Computed values

Q: What does r²SCAN+rVV10 give for C16H8Cl2N6NiO4 [P-1, no. 2]?
A: The ⟨V_Bader⟩(Ni) is 9.7 Å³, the ⟨V_Bader⟩(C) is 8.3 Å³, the ⟨V_Bader⟩(O) is 17.4 Å³, the ⟨V_Bader⟩(N) is 11.2 Å³, the ⟨V_Bader⟩(H) is 4.8 Å³ and the ⟨V_Bader⟩(Cl) is 27.1 Å³.

Q: What does r2SCAN meta-GGA give for Pd7InGa2 [I4/mmm, no. 139]?
A: The ⟨V_Bader⟩(Pd) is 17.7 Å³, the ⟨V_Bader⟩(In) is 14.8 Å³ and the ⟨V_Bader⟩(Ga) is 11.5 Å³.

Q: What does r²SCAN+U give for Ba2V3F10 [C2/m, no. 12]?
A: The ⟨V_Bader⟩(Ba) is 23.2 Å³, the ⟨V_Bader⟩(V) is 10.1 Å³ and the ⟨V_Bader⟩(F) is 13.5 Å³.

Q: What does r²SCAN+U give for K3Ni2Cl7 [I4/mmm, no. 139]?
A: The ⟨V_Bader⟩(K) is 21.2 Å³, the ⟨V_Bader⟩(Ni) is 10.1 Å³ and the ⟨V_Bader⟩(Cl) is 29.2 Å³.

Q: What does r²SCAN+rVV10 give for ordered Hf0.5Ti0.5Se2 [P2/m, no. 10]?
A: The ⟨V_Bader⟩(Hf) is 12.9 Å³, the ⟨V_Bader⟩(Ti) is 9.7 Å³ and the ⟨V_Bader⟩(Se) is 29.9 Å³.

Task: estimate the r2SCAN meta-GGA result for Ta11O2 [P1, no. 1].
Answer: ⟨V_Bader⟩(Ta) 17.4 Å³ and ⟨V_Bader⟩(O) 8.9 Å³

Q: What does r²SCAN+rVV10 give for K3Ag2PbCl9 [P-3m1, no. 164]?
A: The ⟨V_Bader⟩(K) is 24.6 Å³, the ⟨V_Bader⟩(Ag) is 16.0 Å³, the ⟨V_Bader⟩(Pb) is 19.5 Å³ and the ⟨V_Bader⟩(Cl) is 32.4 Å³.

Task: estimate the r2SCAN meta-GGA result for ZrTiCSb [P-3m1, no. 164].
Answer: ⟨V_Bader⟩(Zr) 13.6 Å³, ⟨V_Bader⟩(Ti) 9.9 Å³, ⟨V_Bader⟩(C) 14.8 Å³ and ⟨V_Bader⟩(Sb) 27.4 Å³

Task: estimate the r2SCAN meta-GGA result for GaTiV3Se8 [R3m].
Answer: ⟨V_Bader⟩(Ga) 15.0 Å³, ⟨V_Bader⟩(Ti) 9.8 Å³, ⟨V_Bader⟩(V) 10.5 Å³ and ⟨V_Bader⟩(Se) 27.8 Å³

Q: What does r2SCAN meta-GGA give for TiFeNi2 [P4/mmm, no. 123]?
A: The ⟨V_Bader⟩(Ti) is 9.1 Å³, the ⟨V_Bader⟩(Fe) is 12.2 Å³ and the ⟨V_Bader⟩(Ni) is 12.9 Å³.

Task: estimate the r2SCAN meta-GGA result for Rb4BaSi3O9 [Ama2, no. 40].
Answer: ⟨V_Bader⟩(Rb) 24.6 Å³, ⟨V_Bader⟩(Ba) 24.4 Å³, ⟨V_Bader⟩(Si) 2.9 Å³ and ⟨V_Bader⟩(O) 17.6 Å³

Task: estimate the r2SCAN meta-GGA result for Pd8Al2Sb [C2/m].
Answer: ⟨V_Bader⟩(Pd) 17.4 Å³, ⟨V_Bader⟩(Al) 5.9 Å³ and ⟨V_Bader⟩(Sb) 17.5 Å³

Task: estimate the r2SCAN meta-GGA result for Mg2ScS3 [P-3m1, no. 164].
Answer: ⟨V_Bader⟩(Mg) 5.6 Å³, ⟨V_Bader⟩(Sc) 11.1 Å³ and ⟨V_Bader⟩(S) 27.9 Å³

Q: What does r2SCAN meta-GGA give for Ca2Pd(PO4)2 [C2/m, no. 12]?
A: The ⟨V_Bader⟩(Ca) is 12.4 Å³, the ⟨V_Bader⟩(Pd) is 19.4 Å³, the ⟨V_Bader⟩(P) is 2.8 Å³ and the ⟨V_Bader⟩(O) is 14.9 Å³.

Task: estimate the r2SCAN meta-GGA result for Mg2IrH5 [I4mm, no. 107].
Answer: ⟨V_Bader⟩(Mg) 5.9 Å³, ⟨V_Bader⟩(Ir) 26.4 Å³ and ⟨V_Bader⟩(H) 6.9 Å³

Q: What does r²SCAN+rVV10 give for C6H7CdI2NO [P-1, no. 2]?
A: The ⟨V_Bader⟩(N) is 9.5 Å³, the ⟨V_Bader⟩(H) is 6.7 Å³, the ⟨V_Bader⟩(Cd) is 19.5 Å³, the ⟨V_Bader⟩(C) is 11.0 Å³, the ⟨V_Bader⟩(O) is 13.9 Å³ and the ⟨V_Bader⟩(I) is 51.3 Å³.

Q: What does r2SCAN meta-GGA give for Ni2SnTe [P-6m2, no. 187]?
A: The ⟨V_Bader⟩(Ni) is 13.0 Å³, the ⟨V_Bader⟩(Sn) is 19.7 Å³ and the ⟨V_Bader⟩(Te) is 23.9 Å³.

Q: What does r²SCAN+rVV10 give for BaLaAsO [Pmc2_1, no. 26]?
A: The ⟨V_Bader⟩(Ba) is 31.3 Å³, the ⟨V_Bader⟩(La) is 22.3 Å³, the ⟨V_Bader⟩(As) is 46.2 Å³ and the ⟨V_Bader⟩(O) is 18.1 Å³.

Q: What does r2SCAN meta-GGA give for Pa2Pt4BeSi3 [P-4m2]?
A: The ⟨V_Bader⟩(Pa) is 19.9 Å³, the ⟨V_Bader⟩(Pt) is 23.2 Å³, the ⟨V_Bader⟩(Be) is 2.9 Å³ and the ⟨V_Bader⟩(Si) is 10.7 Å³.

Q: What does r2SCAN meta-GGA give for HfAu2Zn [Fm-3m]?
A: The ⟨V_Bader⟩(Hf) is 13.0 Å³, the ⟨V_Bader⟩(Au) is 22.0 Å³ and the ⟨V_Bader⟩(Zn) is 12.8 Å³.

Task: estimate the r2SCAN meta-GGA result for LaPd6Al4 [P-6m2, no. 187].
Answer: ⟨V_Bader⟩(La) 21.1 Å³, ⟨V_Bader⟩(Pd) 21.7 Å³ and ⟨V_Bader⟩(Al) 7.7 Å³

Task: estimate the r²SCAN+rVV10 result for LiTlNpSe3 [Cmcm, no. 63].
Answer: ⟨V_Bader⟩(Li) 3.5 Å³, ⟨V_Bader⟩(Tl) 30.7 Å³, ⟨V_Bader⟩(Np) 20.4 Å³ and ⟨V_Bader⟩(Se) 34.6 Å³

Task: estimate the r2SCAN meta-GGA result for V12IrGa3 [Pmmm, no. 47].
Answer: ⟨V_Bader⟩(V) 11.8 Å³, ⟨V_Bader⟩(Ir) 22.3 Å³ and ⟨V_Bader⟩(Ga) 17.2 Å³

Task: estimate the r2SCAN meta-GGA result for SrCaMg2Si2 [P-3m1, no. 164].
Answer: ⟨V_Bader⟩(Sr) 21.4 Å³, ⟨V_Bader⟩(Ca) 14.4 Å³, ⟨V_Bader⟩(Mg) 8.2 Å³ and ⟨V_Bader⟩(Si) 47.3 Å³

Q: What does r2SCAN meta-GGA give for Ca2Rh4IrB4 [Fmmm, no. 69]?
A: The ⟨V_Bader⟩(Ca) is 12.7 Å³, the ⟨V_Bader⟩(Rh) is 17.0 Å³, the ⟨V_Bader⟩(Ir) is 20.9 Å³ and the ⟨V_Bader⟩(B) is 8.8 Å³.

Task: estimate the r2SCAN meta-GGA result for YTa3N6 [P21/m].
Answer: ⟨V_Bader⟩(Y) 12.2 Å³, ⟨V_Bader⟩(Ta) 9.6 Å³ and ⟨V_Bader⟩(N) 12.1 Å³

Q: What does r2SCAN meta-GGA give for Ni3ZnB [Pmma, no. 51]?
A: The ⟨V_Bader⟩(Ni) is 10.5 Å³, the ⟨V_Bader⟩(Zn) is 10.7 Å³ and the ⟨V_Bader⟩(B) is 7.2 Å³.

Task: estimate the r2SCAN meta-GGA result for HfFeGe2 [Pbam, no. 55].
Answer: ⟨V_Bader⟩(Hf) 14.0 Å³, ⟨V_Bader⟩(Fe) 12.0 Å³ and ⟨V_Bader⟩(Ge) 18.0 Å³

Task: estimate the r²SCAN+rVV10 result for RbAuSe2 [P4/mbm].
Answer: ⟨V_Bader⟩(Rb) 26.3 Å³, ⟨V_Bader⟩(Au) 25.3 Å³ and ⟨V_Bader⟩(Se) 31.9 Å³

Task: estimate the r²SCAN+rVV10 result for CsRbMoS4 [P2_1/m, no. 11].
Answer: ⟨V_Bader⟩(Cs) 37.5 Å³, ⟨V_Bader⟩(Rb) 27.0 Å³, ⟨V_Bader⟩(Mo) 14.5 Å³ and ⟨V_Bader⟩(S) 34.9 Å³

Task: estimate the r2SCAN meta-GGA result for HfZrTiNiPd3As4 [Pm, no. 6].
Answer: ⟨V_Bader⟩(Hf) 13.5 Å³, ⟨V_Bader⟩(Zr) 13.7 Å³, ⟨V_Bader⟩(Ti) 10.6 Å³, ⟨V_Bader⟩(Ni) 12.8 Å³, ⟨V_Bader⟩(Pd) 18.2 Å³ and ⟨V_Bader⟩(As) 20.7 Å³

Task: estimate the r²SCAN+U result for Ba3Ti2O6 [I4/mmm, no. 139].
Answer: ⟨V_Bader⟩(Ba) 23.3 Å³, ⟨V_Bader⟩(Ti) 10.8 Å³ and ⟨V_Bader⟩(O) 13.8 Å³